formula, space group, system, functional, result
Pt1 S2, Fd-3m, for T = 600 K, DFT (r2SCAN), lattice heat conductivity 19 W m⁻¹ K⁻¹; lattice thermal conductivity without isotope scattering 19 W m⁻¹ K⁻¹; phonon thermal conductivity for a grain size of 100 nm 7.6 W m⁻¹ K⁻¹; lattice thermal diffusivity 9.6 mm²/s; heat capacity at constant volume (Cv) 1.92 MJ/(m³ K); specific-heat-weighted anharmonic phonon linewidth in percent of frequency 0.63
As1 Pd1 Y1, Pnma, for T = 300 K, DFT (r2SCAN), 50% thermal conductivity accumulation frequency at 100 nm grain size 52 cm⁻¹; 90% thermal conductivity accumulation frequency at 100 nm grain size 150 cm⁻¹